formula	case	theory	remark	total IAO charge of the explicit outer hydration shell [e]
[Ga(CH$_{3}$O$_{3}$S)(H$_{2}$O)$_{5}$]²⁺(aq)	octahedral, singlet, ligand bound by 1 sulfuryl O; ligand, in any protonation state: methanesulfonate	ωB97M-V/SMD//B3LYP-D4 with 12 explicit outer waters	-	0.79
aqueous [Ni(C2H7NO)2(H2O)2]²⁺	octahedral, triplet, ligand bound by 2 alcohol OH and 2 amine N, protonated at coordinated alcohol O ×2; ligand, in any protonation state: ethanolamine	ωB97M-V/SMD//B3LYP-D4 with 12 explicit outer waters	-	0.31
[Ti(C$_{3}$H$_{6}$NO$_{2}$)(OH)$_{3}$(H$_{2}$O)]⁰(aq)	octahedral, singlet, ligand bound by 1 amine N and 1 carboxyl O; ligand, in any protonation state: β-alaninate	ωB97M-V/SMD//B3LYP-D4 with 12 explicit outer waters	-	-0.03
aqueous [Al(C10H12N2O8)(OH)]²⁻	octahedral, singlet, ligand bound by 2 amine N and 3 carboxyl O; ligand, in any protonation state: ethylenediaminetetraacetate	ωB97M-V/SMD//B3LYP-D4 with 12 explicit outer waters	-	-0.65
[WO$_{2}$F$_{2}$(OH)$_{2}$]²⁻(aq)	octahedral, singlet	ωB97M-V/SMD//B3LYP-D4 with 12 explicit outer waters	a structure keeps a stray imaginary mode	-0.42
[CoF$_{4}$(OH)(H$_{2}$O)]²⁻(aq)	octahedral, singlet	ωB97M-V/SMD//B3LYP-D4 with 12 explicit outer waters	-	-0.55
[WOCl(OH)$_{2}$(H$_{2}$O)$_{2}$]⁰(aq)	octahedral, doublet	ωB97M-V/SMD//B3LYP-D4 with 12 explicit outer waters	-	0.19
aqueous [Cu(C5H7O2)(OH)(H2O)3]	octahedral, doublet, ligand bound by 2 carbonyl O; ligand, in any protonation state: acetylacetonate	ωB97M-V/SMD//B3LYP-D4 with 12 explicit outer waters	-	-0.11
[Cu(C$_{3}$H$_{4}$N$_{2}$)(H$_{2}$O)$_{4}$]²⁺(aq)	square pyramidal, doublet, ligand bound by 1 ring N, protonated at ring N; ligand, in any protonation state: imidazole	ωB97M-V/SMD//B3LYP-D4 with 12 explicit outer waters	-	0.58
aqueous [Ru(CH$_{5}$N)(H$_{2}$O)$_{5}$]³⁺ ion	octahedral, doublet, ligand bound by 1 amine N; ligand, in any protonation state: methylamine	ωB97M-V/SMD//B3LYP-D4 with 12 explicit outer waters	-	0.86
[Ru(C$_{2}$O$_{4}$)(H$_{2}$O)$_{4}$]⁰(aq)	octahedral, singlet, ligand bound by 2 carboxyl O; ligand, in any protonation state: oxalate	ωB97M-V/SMD//B3LYP-D4 with 12 explicit outer waters	-	0.18
[Ir(NH$_{3}$)$_{6}$]⁴⁺ in the aqueous phase	octahedral, doublet	ωB97M-V/SMD//B3LYP-D4 with 12 explicit outer waters	-	0.71
[Cr(NH$_{3}$)$_{3}$(OH)(H$_{2}$O)$_{2}$]²⁺(aq)	octahedral, quartet	ωB97M-V/SMD//B3LYP-D4 with 12 explicit outer waters	-	0.24
aqueous species NbF$_{5}$(OH)⁻	octahedral, singlet	ωB97M-V/SMD//B3LYP-D4 with 12 explicit outer waters	-	-0.01
aqueous species Ce(SO$_{4}$)$_{2}$(OH)(H$_{2}$O)$_{3}$⁻	dodecahedral, singlet, ligand bound by 4 sulfuryl O; ligand, in any protonation state: sulfate	ωB97M-V/SMD//B3LYP-D4 with 12 explicit outer waters	-	0.06
aqueous species Ca(C$_{6}$H$_{5}$O$_{7}$)(H$_{2}$O)$_{5}$⁻	dodecahedral, singlet, ligand bound by 1 alcohol OH and 2 carboxyl O, protonated at coordinated alcohol O; ligand, in any protonation state: citrate	ωB97M-V/SMD//B3LYP-D4 with 12 explicit outer waters	-	-0.18
[Ni(C$_{2}$H$_{8}$N$_{2}$)(OH)(H$_{2}$O)$_{3}$]⁺ cation in water	octahedral, triplet, ligand bound by 2 amine N; ligand, in any protonation state: ethylenediamine	ωB97M-V/SMD//B3LYP-D4 with 12 explicit outer waters	-	0.03
[Mn(C$_{2}$H$_{7}$NO)(H$_{2}$O)$_{4}$]²⁺(aq)	octahedral, sextet, ligand bound by 1 alcohol OH and 1 amine N, protonated at coordinated alcohol O; ligand, in any protonation state: ethanolamine	ωB97M-V/SMD//B3LYP-D4 with 12 explicit outer waters	a structure keeps a stray imaginary mode	0.43
aqueous [Fe(C$_{2}$H$_{5}$N$_{4}$)(OH)(H$_{2}$O)$_{4}$]³⁺ ion	octahedral, sextet, ligand bound by 1 ring N, protonated at ring N ×2; ligand, in any protonation state: 3-amino-1,2,4-triazole	ωB97M-V/SMD//B3LYP-D4 with 12 explicit outer waters	-	0.74
[Fe(C$_{2}$O$_{4}$)$_{3}$]³⁻ in aqueous solution	octahedral, sextet, ligand bound by 6 carboxyl O; ligand, in any protonation state: oxalate	ωB97M-V/SMD//B3LYP-D4 with 12 explicit outer waters	-	-0.65
aqueous [Ba(C2O4)(H2O)8]	tricapped trigonal prismatic, singlet, ligand bound by 1 carboxyl O; ligand, in any protonation state: oxalate	ωB97M-V/SMD//B3LYP-D4 with 12 explicit outer waters	-	0.05
aqueous [Cu(C2HO4)(H2O)2]	roughly seesaw, singlet, ligand bound by 2 carboxyl O, protonated at carboxyl O; ligand, in any protonation state: oxalate	ωB97M-V/SMD//B3LYP-D4 with 12 explicit outer waters	-	0.13
[Zr(C$_{2}$O$_{4}$)$_{2}$(H$_{2}$O)$_{4}$]⁰(aq)	square antiprismatic, singlet, ligand bound by 4 carboxyl O; ligand, in any protonation state: oxalate	ωB97M-V/SMD//B3LYP-D4 with 12 explicit outer waters	-	0.50
[Mn(NH$_{3}$)(OH)(H$_{2}$O)$_{4}$]⁺ cation in water	octahedral, sextet	ωB97M-V/SMD//B3LYP-D4 with 12 explicit outer waters	-	0.10